First-principles data

* MgSi2 (R-3m), +1.6% uniaxial strain along [0001]: PBEsol lattice constant a 3.708 Å, lattice constant c 14.50 Å, density 2.323 g/cm³, mean distance to the nearest neighbour 2.537 Å, shortest distance from Si to its first shell of neighbours 2.372 Å, longest distance from Si to its first shell of neighbours 2.372 Å
* EuSiN2 (P3m1): PBEsol lattice constant a 3.187 Å, lattice constant c 6.121 Å, density 6.417 g/cm³, mean distance to the nearest neighbour 1.877 Å
* ZrRuC (P-62m), -2.4% biaxial strain in the (11-20) plane: PBE lattice constant a 6.252 Å, lattice constant c 3.227 Å, density 9.110 g/cm³, mean distance to the nearest neighbour 2.339 Å, shortest distance from C to its first shell of neighbours 2.179 Å, longest distance from C to its first shell of neighbours 2.554 Å
* β′-MgAg, external pressure of 4 GPa: PBEsol lattice constant a 3.230 Å, density 6.514 g/cm³, mean distance to the nearest neighbour 2.797 Å, shortest distance from Ag to its first shell of neighbours 2.797 Å, longest distance from Ag to its first shell of neighbours 2.797 Å, change in volume -4.777 % [experimental value: MgAg (CsCl type (B2), Pm-3m) at ambient pressure: a = 3.287 Å; MgAg (beta', Pm-3m) at ambient pressure: density = 6.033 g/cm³ (single crystal, 300 K)]
* tetragonal NaSmS2 (P4/mmm), -0.8% equibiaxial strain in (001): PBE lattice constant a 4.060 Å, lattice constant c 5.595 Å, density 4.276 g/cm³, mean distance to the nearest neighbour 2.798 Å, shortest distance from Na to its first shell of neighbours 2.798 Å, longest distance from Na to its first shell of neighbours 2.871 Å
* monoclinic Fe2SSe (P2_1/m), uniaxial [100] strain of -1%: PBE lattice constant a 5.981 Å, lattice constant b 3.295 Å, lattice constant c 6.608 Å, density 6.034 g/cm³, mean distance to the nearest neighbour 2.330 Å, shortest distance from Fe to its first shell of neighbours 2.261 Å
* orthorhombic Hf2WTaO8 (Cmmm): LDA lattice constant a 6.720 Å, lattice constant b 6.863 Å, lattice constant c 6.105 Å, density 10.02 g/cm³, mean distance to the nearest neighbour 2.019 Å, shortest distance from Ta to its first shell of neighbours 1.999 Å
* CsNaF2 (R-3m), +0.5% biaxial strain in the (0001) plane: PBE lattice constant a 3.825 Å, lattice constant c 19.17 Å, density 3.977 g/cm³, mean distance to the nearest neighbour 2.637 Å, shortest distance from Cs to its first shell of neighbours 2.947 Å, longest distance from Cs to its first shell of neighbours 2.947 Å
* orthorhombic NbW3Se8 (Imm2), uniaxial [001] strain of -1.5%: PBE+D3(BJ) lattice constant a 3.328 Å, lattice constant b 25.37 Å, lattice constant c 5.659 Å, density 8.870 g/cm³, mean distance to the nearest neighbour 2.534 Å, shortest distance from W to its first shell of neighbours 2.523 Å
* AlB2N3 (Cmc21), at 8 GPa: r2SCAN lattice constant a 2.699 Å, lattice constant b 14.53 Å, lattice constant c 4.313 Å, density 3.560 g/cm³, mean distance to the nearest neighbour 1.598 Å, shortest distance from Al to its first shell of neighbours 1.801 Å
* tetragonal TlAlH4 (I4/mcm), +3% equibiaxial strain in (001): PBE lattice constant a 5.054 Å, lattice constant c 11.89 Å, density 5.151 g/cm³, mean distance to the nearest neighbour 1.925 Å, shortest distance from Al to its first shell of neighbours 1.712 Å, longest distance from Al to its first shell of neighbours 1.797 Å
* tetragonal RbCs3BrICl2 (P4/mmm): PBEsol lattice constant a 7.183 Å, lattice constant c 7.058 Å, density 3.475 g/cm³, mean distance to the nearest neighbour 3.529 Å
* L10 NiFe: PBE lattice constant a 2.517 Å, lattice constant c 3.585 Å, density 8.371 g/cm³, mean distance to the nearest neighbour 2.517 Å, shortest distance from Fe to its first shell of neighbours 2.517 Å, longest distance from Fe to its first shell of neighbours 2.526 Å [experimental value: a = 2.533, c = 3.582 Å (tetrataenite, X-ray diffraction); NiFe (tetrataenite, P4/mmm): density = 8.275 g/cm³ (calculated from cell)]
* orthorhombic WTiO4 (Cmmm), uniaxial [100] strain of +3%: PBE lattice constant a 6.885 Å, lattice constant b 6.940 Å, lattice constant c 2.838 Å, density 7.243 g/cm³, mean distance to the nearest neighbour 2.013 Å, shortest distance from W to its first shell of neighbours 2.007 Å
* L21 Ni2MnGa, uniaxial [111] strain of -0.75%: PBEsol lattice constant a 5.706 Å, density 8.654 g/cm³, mean distance to the nearest neighbour 2.455 Å, shortest distance from Ni to its first shell of neighbours 2.454 Å, longest distance from Ni to its first shell of neighbours 2.476 Å, mean transverse strain 0.164 % [experimental value: unstrained Ni2MnGa (L21, Fm-3m): density = 8.09 g/cm³ (powder, X-ray density from cell 5.835 A, X-ray diffraction); unstrained Ni2MnGa (L2_1, Fm-3m): a = 5.805 Å (single crystal, X-ray diffraction)]
* orthorhombic Hf2TiSnO8 (Immm), uniaxial [010] strain of +0.75%: PBEsol lattice constant a 6.281 Å, lattice constant b 6.737 Å, lattice constant c 6.746 Å, density 7.582 g/cm³, mean distance to the nearest neighbour 2.012 Å, shortest distance from Hf to its first shell of neighbours 2.063 Å
* trigonal In2GaAlN4 (P3m1), external pressure of 9 GPa: PBE lattice constant a 3.301 Å, lattice constant c 10.89 Å, density 6.178 g/cm³, mean distance to the nearest neighbour 1.958 Å, shortest distance from Al to its first shell of neighbours 1.847 Å, longest distance from Al to its first shell of neighbours 1.977 Å
* tetragonal Ca6SnGeO2 (P4/mmm), +2.4% equibiaxial strain in (001): PBEsol lattice constant a 6.841 Å, lattice constant c 4.667 Å, density 3.526 g/cm³, mean distance to the nearest neighbour 2.573 Å, shortest distance from Ge to its first shell of neighbours 3.335 Å, longest distance from Ge to its first shell of neighbours 3.421 Å
* tetragonal Mg4CuSe5 (I4/mmm), +1.5% equibiaxial strain in (001): PBEsol lattice constant a 3.860 Å, lattice constant c 26.63 Å, density 4.651 g/cm³, mean distance to the nearest neighbour 2.629 Å, shortest distance from Cu to its first shell of neighbours 2.535 Å, longest distance from Cu to its first shell of neighbours 2.729 Å
* pyrochlore Cd2Re2O7: PBEsol lattice constant a 10.27 Å, density 8.706 g/cm³, mean distance to the nearest neighbour 2.013 Å [experimental value: a = 10.226 Å (Ca2Nb2O7 type, 298 K), density = 8.82 g/cm³ (pyrochlore, single crystal, pycnometry)]
* monoclinic GeSi2 (Cm), uniaxial [010] strain of +2%: PBEsol lattice constant a 20.12 Å, lattice constant b 3.973 Å, lattice constant c 6.703 Å, density 3.380 g/cm³, mean distance to the nearest neighbour 2.375 Å, shortest distance from Ge to its first shell of neighbours 2.375 Å
* rhombohedral GeSi3 (R3m), +1.5% equibiaxial strain in (0001): PBEsol lattice constant a 3.938 Å, lattice constant c 18.88 Å, density 3.082 g/cm³, mean distance to the nearest neighbour 2.375 Å, shortest distance from Si to its first shell of neighbours 2.351 Å, longest distance from Si to its first shell of neighbours 2.408 Å
* Pt3Cd3Sn2 (Pmm2): PBE lattice constant a 3.433 Å, lattice constant b 8.223 Å, lattice constant c 6.071 Å, density 11.24 g/cm³, mean distance to the nearest neighbour 2.730 Å, shortest distance from Pt to its first shell of neighbours 2.646 Å
* rhombohedral SnGeTe2 (R-3m): r2SCAN lattice constant a 4.358 Å, lattice constant c 21.43 Å, density 6.309 g/cm³, mean distance to the nearest neighbour 3.052 Å, shortest distance from Ge to its first shell of neighbours 3.016 Å, longest distance from Ge to its first shell of neighbours 3.016 Å